{"compound": "WMoO4", "space_group": "P-6m2", "method": "HSEsol", "calculated band gap [eV]": 1.08}
{"compound": "Fe2Ga", "space_group": "Cmmm", "system": "pressure: 6 GPa", "method": "PBEsol", "calculated band gap [eV]": 0.00}
{"compound": "K3Cl2I", "space_group": "P-6m2", "system": "at 8 GPa", "method": "GW (G0W0 from LDA)", "calculated band gap [eV]": 5.41}
{"compound": "MoRu2IrO8", "space_group": "Imm2", "system": "pressure: 10 GPa", "method": "PBEsol+U", "calculated band gap [eV]": 0.00}